DFT results

Formula	Space group	Case	Theory	Remark	Defect formation enthalpy ΔH_f [eV]
Nb4GeSe8	P-1	Va(Nb)^{0} (site 1 of 2), 26-atom cell, μ_i = μ_i(pure element)	SevenNet-l3i5 (machine-learned potential)	doubtful: it includes the strain energy of another functional's geometry	3.76